First-principles data

Compound, Symmetry, Case, Theory, Remark, Result
Mg6SiSnGe, "Imm2, No. 44", "+2.4% biaxial strain in the (010) plane, other dimensions held", DFT-PBE, -, "energy relative to the unstrained cell 8.648 meV/atom; mean in-plane stress, positive in tension 2.560 GPa"
Sn8AuSb, "C222, No. 21", -0.8% biaxial strain in the (001) plane, PET-OMAD-S (machine-learned potential), -, "energy relative to the unstrained cell 0.581 meV/atom; mean in-plane stress, positive in tension -0.443 GPa"
CuCsI3, "P63/mmc, No. 194", -, SevenNet-l3i5 (machine-learned potential), -, energy of formation -0.78 eV per atom
ordered Ni3Ge0.5Si0.5, "P4/mmm, No. 123", +1% uniaxial strain along [001], DFT-PBE, doubtful, density of states within about 0.2 eV of the Fermi level 0.491 states/eV per atom
Sn2AlCuP4, "I-4, No. 82", -, DFT-PBE, doubtful, mean electron mass 0.09 electron masses
PbSnSi6, "R3m, No. 160", -, DFT-r2SCAN, -, elastic constant C44 42.83 GPa; Poisson's ratio (Hill average) 0.236; longitudinal speed of sound in a polycrystal 5.620 km/s; transverse speed of sound in a polycrystal 3.304 km/s; elastic Debye temperature 379.2 K
Pd6AlBBi, "P-6, No. 174", -, DFT (LDA), -, density of states within about 0.2 eV of the Fermi level 0.311 states/eV per atom
HfTaS2Se2, -, sheet, DFT-r2SCAN, -, work function 5.07 eV
ordered BaZr0.5Ti0.5O3, "P4/mmm, No. 123", at 8 GPa, DFT-r2SCAN, -, volume 13.2 Å³ per atom
Hf2TiO6, P-3m1, at 15 GPa, DFT-r2SCAN, -, volume 9.8 Å³ per atom
Co2MnGe, "Fm-3m, No. 225", -, DFT-PBEsol, -, volume 11.3 Å³ per atom
BiTb2O2, "I4/mmm, No. 139", -3% biaxial strain in the (100) plane, DFT-PBE, -, volume 20.2 Å³ per atom